Simulation summary

one helium atom introduced into the amorphous Ta₃₆Si₁₄N₅₀ structure (in one cell, at the highest saddle of the easiest endless path, with nearby atoms Ta 1.88, N 1.96, N 1.97, N 1.99, N 2.16, Ta 2.29, Ta 2.41 Å away) was studied in r²SCAN (remark: a learned potential made the glass; no mode is imaginary here, as the unstable one also moves the host), where its He vibrational frequency (frozen host, lowest of three modes) equals 109 1/cm, its frequency of the second-lowest of the three helium vibrational modes with the host held fixed equals 887 1/cm and its highest of the three normal-mode frequencies of helium in a rigid host equals 968 1/cm.